First-principles data

DFT-HSE06 gives Mg on In's site in bixbyite In2O3 in Ia-3 (on the 24d site with 6 O neighbours at a mean 2.19 Å) a r_min(Mg–O), charge state q = +1 of 2.07 Å, a Mg dopant offset from the lattice site at q = +1 of 0.22 Å, a r_min(Mg–O), charge state q = -1 of 2.09 Å and a Mg dopant offset from the lattice site at q = -1 of 0.01 Å.